Simulation summary

Gd3Si7 (Cmmm, orthorhombic); DFT (PBEsol); E_f -0.50 eV atom⁻¹